Computed values

With ωB97X-D3(BJ), we obtain for gaseous Co(SiCl3)(CO)2⁺ (doublet, cation of: dicarbonyl(trichlorosilyl)cobalt) a Co-Si internuclear distance of 2.211 Å, a center-to-ligand d_min(Co–C) of 1.821 Å, a longest Co–C distance from the central atom to a ligand of 1.968 Å, a bond angle ∠(C–Co–C) of 104 degrees, a C-Co-Si bond angle (min.) of 95 degrees and a largest angle subtended at Co by C and Si of 161 degrees.

With ωB97X-D3(BJ), we obtain for gaseous Co(SiH3)(CO)⁺ (doublet, cation of: carbonyl(silyl)cobalt) a Co-Si internuclear distance of 2.165 Å, a Co-C internuclear distance of 1.871 Å and a ∠C–Co–Si of 116 degrees.